Simulation summary

N4 Nb1 Zr4 (I4/m) / MACE-MPA-0 (machine-learned potential) / bulk modulus 214 GPa